Calculated properties

Mg4SnZnO6 in P-3m1 by hybrid DFT (HSE06) => energy of formation -2.2 eV per atom
VZn2Ga in P4/mmm by PET-OMat-S (machine-learned potential) => energy of formation -0.1 eV per atom
TaNb2HfN4 in Pmm2 by hybrid DFT (HSE06) => energy of formation -1.3 eV per atom
CaAs2O6 in P-31m by DFT (LDA) => energy of formation -2.1 eV per atom
ordered In0.75Ga0.25S in Pm by DFT (PBEsol) => energy of formation -0.5 eV per atom
Ir2Si in Fm-3m by DFT (LDA) => energy of formation -0.4 eV per atom
LiCu3SSe in P3m1 by MS0 => energy of formation -0.3 eV per atom
Ga2AlP2N in I-4m2 by PET-OMAD-S (machine-learned potential) => energy of formation -0.3 eV per atom
La2Rh4ZnGe3 in P-4m2 by DFT (PBEsol) => energy of formation -0.8 eV per atom
HfNb3 in Fm-3m by MACE-MPA-0 (machine-learned potential) => energy of formation 0.1 eV per atom
BaNi3Ag2 in P6/mmm by DFT (r2SCAN) => energy of formation 0.2 eV per atom
LiAgTeBr6 in R3 by DFT (LDA) => energy of formation -1.1 eV per atom